| Formula | Symmetry | System | Functional | Remark | Result | measured |
|---|---|---|---|---|---|---|
| cristobalite-like BPO4 | - | (112) surface | r2SCAN | - | surface energy σ 0.92 J/m2 | - |
| BaMg2N2 | P-3m1 | - | r²SCAN+rVV10 | - | modulus of rigidity 64 GPa; modulus of elasticity 157 GPa | - |
| MnIr2Al4 | R-3m | (01-12) surface | r2SCAN | - | surface energy σ 1.79 J/m2 | - |
| CoRh2 | Immm | - | r2SCAN | - | enthalpy of formation 0.06 eV atom⁻¹ | - |
| As2Te5 | Fdd2 | - | diffusion Monte Carlo on cohesion (with LDA's fixed nodes, against r²SCAN+rVV10) | - | DMC correction to the cohesive energy -0.18 eV atom⁻¹ | - |
| BaSe2S | P-421m | - | r²SCAN+rVV10 | - | bulk modulus B0 37 GPa | - |
| NaLiFe2Si4O12 | C2 | - | the RPA on the spins' coupling (on r²SCAN+U's orbitals) | too small to rank the orders | energy of antiparallel relative to parallel spins in the random phase approximation -4 meV per magnetic atom | - |
| Ti2Si | I4/mcm | (112) surface | r2SCAN | - | vacuum work function 3.67 eV | - |
| Na5ReO6 | C2/m | - | HSE06 | - | calculated minimum direct band gap 3.74 eV | - |
| HfZr2N4 | I-42d | - | HSE06 | - | calculated energy gap 1.64 eV | - |
| CaLa2Te4 | I-42d | (112) surface | r2SCAN | - | surface energy σ 0.45 J/m2 | - |
| VW3 | Fm-3m | (111) surface | r2SCAN | - | surface energy σ 3.77 J/m2 | - |
| Th2SbN2 | I4/mmm | - | r2SCAN | - | enthalpy of formation -1.75 eV atom⁻¹ | - |
| Ba2FeO3Br | P4/nmm | - | the RPA on the spins' coupling (on r²SCAN+U's orbitals) | - | energy of antiparallel relative to parallel spins in the random phase approximation -132 meV per magnetic atom; RPA cation–anion–cation exchange constant -33.1 meV | - |
| Li4Ni3Co(PO4)4 | Pm | - | a learned potential, quasi-harmonic to first order, on a structure that the potential relaxed and DFT didn't | - | MLIP-predicted CLTE at T = 300 K, averaged over the three axes 12.2 ppm/K; mean linear thermal expansion coefficient from 300 to 1000 K predicted by a machine-learning potential 14.3 ppm/K; Grüneisen parameter γ at 300 K (MLIP) 1.42; thermal pressure coefficient at 300 K from a machine-learning potential 4.01 MPa/K | - |
| K2TiS3 | C2/c | (11-1) surface | r2SCAN | - | surface energy σ 0.24 J/m2 | - |
| Zr4ZnO2 | Cmcm | - | r2SCAN | - | modulus of rigidity 79 GPa; modulus of elasticity 204 GPa | - |
| Sm2Ru5Ga9 | I4/mmm | - | r2SCAN | 4f levels left out | calculated energy gap 0.00 eV | - |
| MgZnS2 | Pna21 | - | r2SCAN | - | calculated energy gap 3.49 eV | - |
| Ag2Ga2Te3S | C2 | - | HSE06+D3 | - | volume per atom 26.9 Å³ per atom | - |
| Pd2S3 | Pmmn | - | r²SCAN+rVV10 | - | volume per atom 21.2 Å³ per atom | - |
| CaIrO3-type Al2O3 | Cmcm | - | AFQMC on cohesion (with the RPA's size correction) | - | AFQMC cohesive energy 6.15 eV atom⁻¹; relative correlation contribution to the cohesive energy 32 % | Al2O3 (phase not stated): cohesive energy = 3076 kJ/mol (298 K, enthalpy of atomisation at 298.15 K) |
| Gd3GaO6 | Cmc21 | - | r2SCAN | - | modulus of rigidity 62 GPa; modulus of elasticity 163 GPa | - |
| L12 Ni3Ga | - | - | r²SCAN, harmonic | - | lowest Γ-point optical phonon frequency (r2SCAN, negative if imaginary) 183 cm⁻¹; highest Γ-point phonon frequency without LO-TO splitting (r2SCAN) 289 cm⁻¹; lowest cell-doubling phonon frequency (r2SCAN, negative if imaginary) 120 cm⁻¹; r2SCAN imaginary soft-mode frequency (most negative value, 0 if none) 0 cm⁻¹; maximum phonon frequency (r2SCAN) 295 cm⁻¹; average phonon frequency (r2SCAN) 195 cm⁻¹ | - |